Task: estimate the PBEsol result for a neutral O vacancy (site 4 of 8) in Ag2Te3Mo3O16 (space group C2) (24-atom cell, from the pure elements).
Answer: defect formation enthalpy ΔHf 2.37 eV

Task: estimate the HSE06 result for rhombohedral Ni₃CdO₇ (space group R3̄, rhombohedral).
Answer: ΔEf -0.77 eV per atom